Compound	Symmetry	System	Functional	Remark	Result
oxygen vacancy near the a-Al2O3/a-In3GaZn2O8 interface	-	0.4 Å into the amorphous Al2O3 from interface 2	HSE06	one site in one model; shallow levels aren't counted; a nearby site is lower; a lower state of another sort isn't counted; includes a wider rearrangement of the stack; a lower structure may be missing	stable charge across the gap of amorphous In3GaZn2O8 2 e
CsCl-type RuAl bicrystal misoriented by 35.4° with Al-for-Ru substitution at its asymmetric Σ27 (1 -4 1)/(-11 -4 5) boundary	-	lowest arrangement found, 7.06 antisite atoms per nm²	PBEsol	not checked against measurements; a lower structure may exist; may depend on the cell's size	segregation energy from a substitutional site in bulk RuAl (negative if bound) (mean per antisite atom) -0.87 eV
amorphous InGaZnO4	-	O atom (bonded to 1 In and 3 Ga; 2.63 Å from the defect) at an O vacancy (charge +2; the missing O was bonded to 1 In, 1 Ga and 1 Zn; nearest metals Ga at 2.1 Å, Zn at 2.1 Å, In at 2.5 Å, Ga at 3.0 Å and Zn at 3.4 Å)	LAK on r2SCAN geometries	such values missed their lab check; a learned potential made the glass	quadrupole coupling C_Q of ¹⁷O -2.64 MHz
Gd,Ga-codoped polar orthorhombic (Pca2_1) ZrO2 with Gd on 3.12% and Ga on 3.12% of the cation sites and compensating vacancies on 1.56% of the O sites	-	stress-free, one quasi-random Zr30GdGaO63 cell	r2SCAN	not checked against measurements	lattice constant a 5.281 Å; lattice constant b 5.082 Å; lattice constant c 5.112 Å
dangling O bond (O bonded to only one Al) near the amorphous Al2O3/single-layer MoS2 interface	-	0.3 Å into the amorphous Al2O3 from interface 2	HSE06+D3(BJ)	one site in one model	net spin moment (charge state -1) 0.00 μB; length of the O atom's shortest bond, to Al (charge state -1) 1.713 Å; intrinsic atomic orbital (IAO) charge of the O atom (charge state -1) -1.00 e
a free-standing (100) film of 6 cation layers cut from θ (C2/m) Al2O3	-	indexed on a 11.8 × 2.9 × 5.6 Å cell, 2×1 cell, with 3 H2O taken up on each face per 33 Å² cell	one-shot HSE06 on r2SCAN+rVV10 orbitals and geometries	not checked against measurements; some molecules are loosely bound and turn easily; sensitive to the arrangement of H	change in ionisation energy from the bare film (from the bulk band edge, mean of both faces) -1.55 eV
wurtzite GaN containing 25 at.% antimony relative to total cations	-	stress-free, one quasi-random Ga36Sb12N48 cell, single domain	r2SCAN	the same calculation in r2SCAN+rVV10 missed its lab check	piezoelectric constant d31 1.8 pm/V; piezoelectric constant d15 -5.4 pm/V
Ir(111) under a methylated silica monolayer that faces it with 4 metal-bound oxygens per Si8O12 cell	-	a model of a low-k dielectric	rev-vdW-DF2	not checked against measurements; an idealized interface	energy gained as the hydroxylated monolayer bonds to the metal and releases H2 (positive if favorable) -0.248 J/m²
atomic carbon adsorbed on iridium (111) with CH preadsorbed at 7.8 per nm²	-	1.03 nm² cell	optB88-vdW//rev-vdW-DF2	the same calculation in rev-vdW-DF2 missed its lab check on clean surfaces	formation energy (against CH4(g) and H2(g)) 2.35 eV; change in adsorption energy from the clean surface (positive if weaker) 0.89 eV
Pt3Ge2	Cmcm	r2SCAN structure, axes a < c < b	r2SCAN + Boltzmann transport with a constant mean free path	this method missed its lab check; a component's sign depends on the scattering that is assumed	ordinary weak-field Hall coefficient at 295 K (negative if electron-like) (field along a) 0.403 ×10⁻¹⁰ m³/C; ordinary weak-field Hall coefficient at 295 K (negative if electron-like) (field along b) -0.359 ×10⁻¹⁰ m³/C; ordinary weak-field Hall coefficient at 295 K (negative if electron-like) (field along c) -1.27 ×10⁻¹⁰ m³/C; ordinary weak-field Hall coefficient at 295 K (negative if electron-like) (averaged over directions) -0.409 ×10⁻¹⁰ m³/C
the gas-phase ion-pair formation e⁻ + GaMe(iBu) → Ga(iBu)⁺ + CH3⁻ + e⁻	-	-	PBE0-D3(BJ)//ωB97X-D3(BJ)	not checked against measurements	thermochemical threshold energy at 0 K 8.65 eV
hydrogen–sodium neutral-atom pair in isolation	-	lowest electronic state found, classical scattering by the repulsive part of the potential, by centre-of-mass energy	scalar-relativistic MP2	not checked against measurements	momentum-transfer cross section (at 100 eV) 0.466 Å²; momentum-transfer cross section (at 300 eV) 0.184 Å²; momentum-transfer cross section (at 1000 eV) 0.0525 Å²
amorphous In-Zn oxide (In:Zn = 1:5)	-	H on metal at an O vacancy holding two H (charge 0)	LAK on r2SCAN geometries	such values missed their lab check, which had only other elements; a learned potential made the glass	size of the quadrupole coupling C_Q of ²H (mean over 4 sites) 0.067 MHz; size of the quadrupole coupling C_Q of ²H (lowest of 4 sites) 0.054 MHz; size of the quadrupole coupling C_Q of ²H (highest of 4 sites) 0.088 MHz; scatter (1σ) of the size of the quadrupole coupling C_Q of ²H (over 4 sites) 0.015 MHz
aminated monoclinic HfO2(001), with 3.8 bridging NH2 and 3.8 bridging OH per nm²	-	etch step *Hf + *OH + HBr(g) → *Hf-Br + H2O(g) (HBr turning OH into H2O), 1.06 nm² cell	HSE06-D3(BJ)//r2SCAN+rVV10	not checked against measurements; the surface is metastable, as it has a lower form	adsorption energy before reaction (negative if bound) -0.38 eV
Ru_i in a-SiCN:H ([H] = 21 at.%)	-	charge +2, mean over cells' lowest sites	r2SCAN	the glass is a bond-switching model; charge or spin leaves the guest in some cells; the guest binds to a flaw of the glass in some cells	Bader charge of Ru 0.06 e; net spin moment 1 μB
α-cristobalite SiO2(101) with 4.9 single silanols per nm²	-	etch step (*NH)SiF3 + H2O(g) → *NH2 + SiF3(OH)(g) (H2O breaking the last Si-N back bond), 1.63 nm² cell	r2SCAN+rVV10	-	highest occupied level of the slab (before the step, relative to vacuum) -7.82 eV; lowest unoccupied level of the slab (before the step, relative to vacuum) -1.64 eV; highest occupied level of the slab (after the step, with any gaseous product gone, relative to vacuum) -6.65 eV; lowest unoccupied level of the slab (after the step, with any gaseous product gone, relative to vacuum) -1.34 eV
ZrN	Fm-3m	freestanding [111]-oriented nanowire, 0.62 nm in diameter,, 20 atoms per repeat, as Zr10N10, 300 K, current along the wire	r2SCAN	not checked against measurements; magnetic here, unlike the bulk, perhaps spuriously; gapped, so only thermal carriers conduct and the value is very unsure	ballistic conductance 0.0867 G₀; ballistic conductance per cross-sectional area 0.0222 ×10¹⁵ S/m²; ratio to the bulk's ballistic conductance per area 0.0191; ratio to the bulk's conductivity (at the same constant relaxation time) 0.0062
RhCl(CO)2 on Si-terminated RhSi(011) (MnP prototype, axes b < a < c)	-	-	detailed balance with unit sticking on rev-vdW-DF2	this method missed its lab check on binding energies	log10 of the desorption rate constant in s⁻¹ (200 °C) -18.5; log10 of the desorption rate constant in s⁻¹ (300 °C) -12.1; log10 of the desorption rate constant in s⁻¹ (400 °C) -7.7
tetragonal (P42/nmc) ZrO2 with Sr on 9.38% of the cation sites and compensating vacancies on 4.69% of the O sites	-	stress-free, one quasi-random Zr29Sr3O61 cell	HSE06	the same calculation in r2SCAN+rVV10 missed its lab check; the tetragonal cell is distorted, and is tetragonal only on average; the cell is held, and may deform if free; nearer to cubic than to tetragonal	mean static permittivity (at fixed strain) 31.2; lowest principal static permittivity (at fixed strain) 25.8; middle principal static permittivity (at fixed strain) 27.9; highest principal static permittivity (at fixed strain) 40.0
an isolated pair of neutral Co and Br atoms	-	lowest electronic state found, relative to the separate atoms	scalar-relativistic MP2	not checked against measurements	interaction energy (1.5 Å apart) 6.702 eV; interaction energy (1.6 Å apart) 2.573 eV; interaction energy (1.8 Å apart) -1.542 eV; interaction energy (2 Å apart) -3.006 eV
gas-phase dissociation GaMe2(SH) → GaMe2 + SH	-	-	B2GP-PLYP-D3(BJ)//ωB97X-D3(BJ)	not checked against measurements	bond dissociation energy at 0 K 3.81 eV
bare Ru(0001) surface	-	RuO4 adsorbed on a full inhibitor layer of isopropanol (bound by iPrOH → C3H7O* + ½ H2; 3.8 per nm²), less one molecule per cell,, 1.57 nm² cell, gas at 10 Pa	transition-state theory on r2SCAN+rVV10	not checked against measurements; with estimated vibrations	log10 of the equilibrium fractional coverage by the intact molecule, ignoring reactions (250 °C) 0.0
amorphous In-Zn oxide (In:Zn = 1:1)	-	O atom (neighbours Zn at 1.98 Å (which has 4 O), Zn at 2.00 Å (4 O), In at 2.14 Å (6 O), Zn at 2.16 Å (4 O)), defect-free, quenched sample 3, 1 eV broadening, energy scale calibrated to ZnO's measured peak	r2SCAN with half a core hole	such values missed their lab check; a learned potential made the glass	onset of the O K-edge absorption (where the cross-section reaches 0.25 Mb) 531.50 eV; centroid of the O K-edge absorption (over 528 to 548 eV) 538.50 eV; peak energy of the O K-edge absorption (1st of 3 peaks) 533.7 eV; peak energy of the O K-edge absorption (2nd of 3 peaks) 535.4 eV; peak energy of the O K-edge absorption (3rd of 3 peaks) 539.2 eV
perovskite SrZrO3 with 4 Ca for Sr in 8 formula units	-	one quasi-random cell, stress-free, space group Pm, pseudocubic axes a ≤ b ≤ c	LDA	not checked against measurements; the perovskite cell's tilts and polarity may come from its cation order; the cell is polar, so this may be a frozen ferroelectric's response; includes local shifts around the defects	ionic polarization from formal charges 1.9 μC/cm²
CH3NHCHC(ads) → CH2NHCHC(ads) + H(ads) on the Ni(111) surface	-	-	optB88-vdW//rev-vdW-DF2	the same calculation in rev-vdW-DF2 missed its lab check	activation barrier from the adsorbed reactant 0.83 eV
gas-phase dissociative ionization e⁻ + SnEt4 → SnEt3⁺ + C2H5 + 2 e⁻	-	-	ωB97M-V//ωB97X-D3(BJ)	not checked against measurements	thermochemical threshold energy at 0 K 8.88 eV
Al(acac)(CH3) adsorbed on Al-terminated θ-CuAl2(001)	-	acac: acetylacetonate	optB88-vdW//rev-vdW-DF2	the same calculation in rev-vdW-DF2 missed its lab check	formation energy (against Al(s), CH4(g), H2O(g) and H2(g)) 1.91 eV
the gas-phase ion-pair formation e⁻ + InMe(OMe)2 → In(OMe)2⁻ + CH3⁺ + e⁻	-	-	ωB97M-V//ωB97X-D3(BJ)	not checked against measurements	thermochemical threshold energy at 0 K 9.81 eV
gaseous AlH2(NMe3)	-	name: dihydrido(trimethylamine)aluminium	ωB97M-V//ωB97X-D3(BJ)	-	change in the cation's energy on relaxing from the neutral's geometry -0.92 eV
bare Cu(111)	-	reaction Ru(EtCp)2 → C14H17Ru* + H* (by C-H scission; Ru(EtCp)2 = bis(ethylcyclopentadienyl)ruthenium) at a full inhibitor layer of hexafluoroacetylacetone (enol) (bound by Hhfac → C5HO2F6* + ½ H2; 2.7 per nm²), 1.48 nm² cell, gas at 10 Pa	transition-state theory on rev-vdW-DF2//r2SCAN+rVV10	not checked against measurements; assumes that the H is carried off; the inhibitors move aside, over an unknown barrier; with estimated vibrations	log10 of the net rate per site in s⁻¹, ignoring competing reactions (150 °C) -13.3; log10 of the net rate per site in s⁻¹, ignoring competing reactions (250 °C) -10.8; log10 of the net rate per site in s⁻¹, ignoring competing reactions (350 °C) -9.2
Zr–O bond rupture upon OH⁻ attack on the Zr-silicate model compound Zr(OH)3-OSi(OH)3 in aqueous media	-	3 further explicit waters, etchant at 1 mol/L, hydrolysis	r2SCAN-D4/SMD//B3LYP-D4	this method missed its lab check; includes the metal's uptake of water; the metal may hold too few waters; forms with a further bridge, which can be much lower, were left out	Gibbs energy of the reactant complex relative to the separated reactants (25 °C) -76.7 kJ/mol; Gibbs energy of the transition state relative to the separated reactants (Zr-O breaks, 25 °C) -37.5 kJ/mol; Gibbs energy of the product complex relative to the separated reactants (25 °C) -59.0 kJ/mol
amorphous oxide with a metal composition of In:Ga:Zn = 2:1:1	-	In atom (bonded to 5 O; 3.77 Å from the defect) at interstitial H (charge -1; as H on metal; nearest metals In at 1.8 Å, Ga at 2.6 Å, Zn at 2.7 Å, Zn at 2.7 Å and In at 2.7 Å)	LAK on r2SCAN geometries	such values missed their lab check, which had only other elements; a learned potential made the glass; usually not the lowest form at this charge; includes a lasting rearrangement of the glass	quadrupole coupling C_Q of ¹¹⁵In 269 MHz